Calculated properties

α-cristobalite SiO2(101) with a single-silanol density of 4.9 nm⁻², band of the antisymmetric Si-O stretch of O bonded to two Si (mixed with the rock of CH3 bonded to N; one mode per cell) at the reacting site after the step O-SiMe3* + SiH(NMe2)3 → O-SiH(NMe2)2* + SiMe3(NMe2) (earlier: SiMe3(NMe2) binds at O-H and loses NMe2 as HNMe2), 1.6 nm² supercell; DFT-PBEsol (remark: not checked against measurements; the product may have lower forms); infrared intensity I⊥ (per cell, field perpendicular to the surface plane): 180 km/mol
Si(100)-(2×1), with one H on each dimer atom, band of the antisymmetric deformation of CH3 bonded to Al (4 modes per cell) at the reacting site after the step Si-H* + AlMe3 → Si-AlMe2* + CH4, 1.2 nm² cell; DFT-PBEsol (remark: not checked against measurements; the product may have lower forms); infrared intensity I⊥ (per cell, field perpendicular to the surface plane): 4.7 km/mol